Simulation summary

| crystal | symmetry | case | theory | remark | result |
|---|---|---|---|---|---|
| CuMnAl4 | P4/mmm | - | GGA-PBEsol | - | density of states within about 0.2 eV of the Fermi level 0.265 states/eV per atom |
| Ni2PdRuB2 | Fmm2 | -2.4% biaxial (010) strain at constant perpendicular cell length | GGA-PBEsol | doubtful: the average over energy may be far from the value at the Fermi level itself, and can even change the other way | density of states within about 0.2 eV of the Fermi level 0.428 states/eV per atom |
| CuMg2Sr | Cmcm | - | LAK | doubtful: the k-mesh, or the interpolation on it, may be too coarse | density of states within about 0.2 eV of the Fermi level 0.501 states/eV per atom |
| PtRu4V5 | P4/mmm | - | r²SCAN | - | density of states within about 0.2 eV of the Fermi level 0.988 states/eV per atom; spin polarisation near the Fermi level 64.29 %; largest spin moment on one atom 1.519 μB |
| Al3Cu2Ni | P4/mmm | fixed AuCu2Al3 cell | optB88-vdW | - | density of states within about 0.2 eV of the Fermi level 0.310 states/eV per atom |
| CoHfC2 | P4/nmm | - | r²SCAN | - | density of states within about 0.2 eV of the Fermi level 0.421 states/eV per atom |
| L12 Pt3Sn | Pm-3m | - | r2SCAN-L | - | density of states within about 0.2 eV of the Fermi level 0.302 states/eV per atom; mean Fermi velocity 2.940 10⁵ m/s |
| Bi5GaHg2 | Cm | - | GGA-PBEsol | - | density of states within about 0.2 eV of the Fermi level 0.459 states/eV per atom |